DFT results

PBE0-D3(BJ)//ωB97X-D3(BJ) gives the electron-attachment-induced cleavage of vapor-phase SiH2FCl into neutral SiHFCl and the atomic hydrogen anion (remark: not checked against measurements) a thermochemical threshold Eth(0 K) of 3.19 eV.